First-principles data

gaseous RhH(acac)(SH), acac: acetylacetonate; ωB97X-D3(BJ); dipole moment 4.92 D
gaseous TiC14H33NO4, the monomer of Ti2(dmap)2(OiPr)6, from the crystal with space group P-1, 2 formula units per primitive cell, hypothetical packing copied from the Zr analogue, an ordered model of a disordered crystal; rev-vdW-DF2; dipole moment 1.35 D
gaseous Co(EtCp)2; ωB97X-D3(BJ); dipole moment 0.55 D
gaseous WBr2I3; ωB97X-D3(BJ); dipole moment 1.15 D
gaseous Al(C8H11N2)2(Me) (C8H11N2 has SMILES CC(C)N=Cc1ccc[n-]1), from the crystal with space group P21/c, 8 formula units per primitive cell; rev-vdW-DF2; dipole moment 0.25 D; mean Al-N bond length 2.014 Å; mean Al-C bond length 1.988 Å
gaseous MoCl5(NiPr2), name: pentachloro(diisopropylamido)molybdenum; ωB97M-V without VV10//ωB97X-D3(BJ) (remark: spin-contaminated); dipole moment 6.30 D
gaseous Ru(CH3CH(CH3)O)(acac)(CO)2, acac: acetylacetonate; ωB97X-D3(BJ); dipole moment 2.92 D
gaseous Mg(EtCp)(NH2), name: amido(ethylcyclopentadienyl)magnesium; ωB97M-V without VV10//ωB97X-D3(BJ); dipole moment 0.78 D
gaseous CHCCHCCO; PBE0-D3(BJ); dipole moment 2.83 D; HOMO energy -7.06 eV; calculated HOMO-LUMO gap 3.88 eV; zero-point energy 125.5 kJ/mol; standard entropy at 298 K 319 J/(mol K)
gaseous WH2(O)F2; ωB97X-D3(BJ); dipole moment 0.50 D
gaseous GeH2(OCH3)2; ωB97X-D3(BJ); dipole moment 0.17 D
gaseous Ge(MeCp)2, name: bis(methylcyclopentadienyl)germanium; ωB97M-V without VV10//ωB97X-D3(BJ); dipole moment 0.63 D
gaseous W(NH2)2Cl4; ωB97X-D3(BJ); dipole moment 0.01 D
gaseous Sr2(iPr-guan)4, from the crystal with space group P-1, 2 formula units per primitive cell; rev-vdW-DF2; dipole moment 1.50 D; mean Sr-N bond length 2.647 Å; mean Sr-C bond length 3.135 Å; mean bridged Sr-Sr distance 3.556 Å
gaseous Ta(OH)3F2; ωB97X-D3(BJ); dipole moment 1.90 D
gaseous MoO(OOH)Cl2; ωB97X-D3(BJ); dipole moment 3.34 D
gaseous Ru(CH3)2(CO)2; ωB97X-D3(BJ); dipole moment 2.13 D
gaseous C8H24B2N2 (SMILES CC(C)(C)[NH+]1[BH2-][NH+](C(C)(C)C)[BH2-]1), from the crystal with space group Pbca, 4 formula units per primitive cell; rev-vdW-DF2; dipole moment 0.94 D; lowest harmonic wavenumber 39 cm-1; mean B-N bond length 1.607 Å
gaseous Ta(GeH2Cl)Cl4; ωB97X-D3(BJ); dipole moment 2.29 D
gaseous W(CH3C(CH2)(CH3)N)((CH3)3CN)(N(CH3)2)2; ωB97X-D3(BJ); dipole moment 0.62 D
gaseous Pb2(hmds)2(OiPr)2, derived from the crystal (space group P-1, 1 formula unit per primitive cell); rev-vdW-DF2; dipole moment 0.43 D; lowest harmonic wavenumber 15 cm-1; mean Pb-N bond length 2.260 Å; mean Pb-O bond length 2.323 Å
gaseous MoO2(SiCl3)I; ωB97X-D3(BJ) (remark: a species has a lower, rearranged form); dipole moment 1.90 D
gaseous Ta(CH3)3I2; ωB97X-D3(BJ); dipole moment 0.12 D
gaseous V(C8H7F3NO2)3 (C8H7F3NO2 has SMILES Cc1nc(C=C([O-])C(F)(F)F)oc1C), derived from the crystal (space group P21/c, 4 formula units per primitive cell); rev-vdW-DF2; dipole moment 8.89 D; mean V-O bond length 1.955 Å; mean V-N bond length 2.106 Å
gaseous CoOCl2; ωB97X-D3(BJ); dipole moment 0.39 D
gaseous GeCl2(OCH3)2; ωB97X-D3(BJ); dipole moment 0.48 D
gaseous Ru(CH3)I(CO)2; ωB97X-D3(BJ); dipole moment 2.63 D
gaseous Os(cod)(C6H4F2) (C6H4F2 has SMILES Fc1ccc(F)cc1), from the crystal with space group P212121, 4 formula units per primitive cell, hypothetical packing copied from the Ru analogue; rev-vdW-DF2; dipole moment 1.21 D; mean Os-C bond length 2.211 Å
gaseous P(iPr)3, name: triisopropylphosphine; ωB97M-V without VV10//ωB97X-D3(BJ); dipole moment 1.30 D